Within ωB97X-D3(BJ), an intermediate of the gas-phase ligand exchange Ru(C2H5)Cp(CO)2 + Al(CH3)3 → Ru(C2H5)(CH3)(CO)2 + Al(CH3)2Cp (S = 0, new bonds formed and old bonds not yet broken) is found to have a d(Al–C) for the bond formed by the reaction of 2.06 Å and an aluminum-carbon bond order from Mayer analysis for the bond that the reaction forms of 0.97.

A Ga atom (bonded to 3 N at 1.88 to 1.89 Å; 0.0 Å from the defect's centre; 1.1 Å into the Al0.25Ga0.75N from the interface at the metal face (0001) of Al0.25Ga0.75N) at a Ga dangling bond (backed by three N) (charge +1; 1.1 Å into the Al0.25Ga0.75N from the interface at the metal face (0001) of Al0.25Ga0.75N) in a stack of Si3N4 on the polar faces of Al0.25Ga0.75N was studied in PBEsol ΔSCF on HSE06 geometries (remark: atoms' shifts narrowly missed their lab check; one small model of the interface), where its Ga 2p CLS vs. the same atom with the defect absent equals 1.27 eV, its initial-state contribution to the Ga 2p core-level shift relative to the same atom without the defect equals 1.22 eV and its core-hole screening contribution to the Ga 2p shift with respect to the same atom in the absence of the defect equals 0.05 eV.

gaseous Al(dmae) (name: (2-dimethylaminoethoxo)aluminium) was studied in G0W0@ωB97X-D3(BJ)//ωB97X-D3(BJ) (remark: not checked against measurements), where its binding energy of occupied level 14 counted down from the HOMO, degenerate levels counted once equals 21.5 eV, its binding energy of occupied level 15 counted down from the HOMO, degenerate levels counted once equals 23.8 eV, its binding energy of occupied level 16 counted down from the HOMO, degenerate levels counted once equals 24.1 eV, its binding energy of occupied level 17 counted down from the HOMO, degenerate levels counted once equals 29.2 eV and its binding energy of occupied level 18 counted down from the HOMO, degenerate levels counted once equals 30.2 eV.

The Cu–Al complex (Cu_i–Al_Si) in alpha-quartz SiO2 (No. 154) (most favourable atomic arrangement for each defect charge) was studied in r2SCAN meta-GGA (remark: the supercell may bias an open shell's anisotropy; not checked against measurements), where its biaxial strain coefficient of the formation energy ((001) plane, tensile strain positive) in charge state +1, Fermi energy at the valence-band maximum equals -82 meV/%, its minimum ∂E_form/∂ε over orientations, uniaxial tension along [100] with lateral relaxation, charge state +1, Fermi level at E_v equals -74 meV/% and its upper limit over orientations of the formation energy vs. tensile strain slope, uniaxial stress along [100], charge +1, Fermi energy at the valence band edge equals -10 meV/%.